Computed values

Calculations on lanthanum metaborate (LaB3O6) in Cc, no. 9 with DFT-r2SCAN yield a heat of formation of -2.92 eV per atom.
With DFT-PBE, we obtain for KSe in P-62m a heat of formation of -0.95 eV per atom.